- Pt9Al (P-1), (10-2) surface: r²SCAN (remark: on (10−2), O next to Al, H to Pt) r2SCAN H2O* dissociation barrier 0.46 eV, ETS for H2O dissociation in r2SCAN -0.31 eV, H2O dissociated-state energy with the fragments next to each other (r2SCAN meta-GGA) -0.69 eV
- W2Ta4C5 (C2/m): r²SCAN formation energy -0.39 eV per atom
- Al2Te3(010) surface (Cc): r²SCAN (remark: perhaps lowered by a distortion) E_surf 0.38 J/m2
- NbSe3Br (C2/m): r2SCAN+rVV10 volume 26.8 Å³ per atom
- Hf6KN8 (P2/m): r²SCAN shear modulus of elasticity 58 GPa, tensile modulus 149 GPa
- Hf3MnSe7 (C2/m): r2SCAN+rVV10 incompressibility 42 GPa
- CuBiO2 (P2_1/m): r²SCAN net magnetic moment μ 0.00 μ_B/atom
- In3Ta6C4 (P-6m2), compare: mixture: LDA against the same mixture relaxed again E(compound) − E(competing-phase mixture) in DFT-LDA 5 meV per atom
- Ba4RbO4 (P4/nmm): r²SCAN volume 26.6 Å³ per atom
- monoclinic NbAlO4: r²SCAN ρ_calc 4.33 g/cm3, decomposition energy (negative if stable) -27 meV per atom, cohesive energy of the solid 6.66 eV per atom
- Nb2SnTlS4(010) surface (Pmm2): r2SCAN+rVV10 E_surf 0.47 J/m2
- NbHf5C5 (C2/m): r²SCAN surface energy γ of the lowest-energy face in its most stable termination 1.73 J/m2, work function Φ for the most stable facet and termination 3.38 eV
- ScCu2YTe4 (P2/m), spin-restricted: HSEsol formation energy -1.04 eV per atom
- BeCa2Sb2(001) surface (I-42d): r²SCAN (remark: may be polar) E_surf 0.84 J/m2
- Ge3TeSe2 (Pnma), interstitial H: the study of a defect (r2SCAN+rVV10, against HSE06's band edges) defect formation energy (DFE) with EF at the center of the band gap, under defect-favoring growth conditions 1.42 eV
- GaScBa(21-31) surface (P-62m): PBEsol E_surf 0.63 J/m2